Simulation summary

With r2SCAN, we obtain for Zr16Co2As17 in R-3m a theoretical density of 6.84 g/cm^3, a formation energy ΔE_cp relative to the most competing phases of 5 meV atom⁻¹, an atomization energy per atom of 5.49 eV/atom and a total density of states (TDOS) at E_F of 0.35 per eV per atom.

Calculations on the (001) surface of La3Mo2N6 in I4/mmm with r2SCAN yield a workfunction of 1.70 eV.

Calculations on trigonal Hf2Lu4C5 in P-3m1 with r2SCAN yield a shear modulus G of 59 GPa and a Young's modulus of elasticity of 151 GPa.

Calculations on WRe3C2 in Pmn21 with r2SCAN yield a heat of formation of -0.05 eV/atom.

Calculations on rhombohedral GaTi4C3Sb in R3m with r2SCAN yield a net spin moment of 0.00 Bohr magnetons per atom.

Calculations on rhombohedral IrLaK3O6 in R-3c with PBEsol yield a theoretical density of 4.92 g/cm^3 and a formation energy ΔE_cp relative to the most competing phases of 25 meV atom⁻¹.

With r2SCAN, we obtain for the (11-20) hexagonal Os3Mn2Si surface in P-62m a surface energy per unit area of 2.23 J m⁻².

With r2SCAN, we obtain for tetragonal ZnPd2Mn in I4/mmm a K_0 of 151 GPa.

Calculations on the (411) tetragonal Zr21S8 surface in I4/m with r2SCAN yield a surface energy per unit area of 1.66 J m⁻².

Calculations on tetragonal AlZn2LiTe4 in I-42m with G₀W₀@r2SCAN (with r2SCAN's spin-orbit coupling added) yield a theoretical spin-orbit-corrected G0W0 minimum direct gap of 2.75 eV and a theoretical G0W0+SOC direct–fundamental gap difference of 0.00 eV.

With HSE06, we obtain for TlDy15O23(O2) in P1 (remark: 4f levels left out) a theoretical E_g of 4.22 eV.

With r2SCAN, we obtain for Ba35PdO36 in Amm2 a theoretical density of 6.20 g/cm^3, a formation energy ΔE_cp relative to the most competing phases of 37 meV atom⁻¹ and an atomization energy per atom of 5.14 eV/atom.

Calculations on tetragonal CsSi (cesium monosilicide) in I4_1/acd with HSE06 yield a theoretical E_g of 1.71 eV.

Calculations on monoclinic Sn4O13N2 in P2_1 with HSE06 yield a theoretical lowest direct bandgap of 2.76 eV and a bandgap calculated with spin–orbit coupling (SOC) of 2.74 eV.

Calculations on rhombohedral TaZr8NaC8Sb2 in R-3m with r2SCAN yield an atomic volume of 15.0 Å³/atom.

Calculations on the (11-20) surface of AlB2-type YB2 in P6/mmm with r2SCAN+rVV10 yield a workfunction of 3.06 eV.

Calculations on orthorhombic RuCo2ScB2 in Cmmm with r2SCAN yield a net spin moment of 0.00 Bohr magnetons per atom.

With r2SCAN, we obtain for the (001) orthorhombic HgSiS3 surface in Pnma a surface energy per unit area of 0.25 J m⁻².

Calculations on Si9Se2 in P-4m2 with the study of doping limits (r2SCAN+rVV10, against HSE06's band edges) yield a p-type Fermi level limit above E_v of -1.07 eV and an n-type Fermi-level limit below E_C of -0.63 eV.

Calculations on trigonal SiCH2 in P3m1 with r2SCAN yield a heat of formation of -0.18 eV/atom.

Calculations on rhombohedral W10Ba13O39 in R-3m with r2SCAN yield a shear modulus G of 70 GPa and a Young's modulus of elasticity of 178 GPa.

With r2SCAN+rVV10, we obtain for Li2SnTe3 in C2/m a net spin moment of 0.00 Bohr magnetons per atom.

With r2SCAN, we obtain for the H interstitial (H_i) in monoclinic TcMoGe2Si2 in P2_1/c an interstitial hydrogen binding energy of -1.13 eV, a relaxation volume of one H interstitial of 3.0 Å³ and a H-induced change in net cell magnetic moment (one atom added) of 0.00 Bohr magnetons.

With rev-vdW-DF2, we obtain for rhombohedral InSbO3 in R-3 a theoretical density of 5.56 g/cm^3 and a formation energy ΔE_cp relative to the most competing phases of 60 meV atom⁻¹.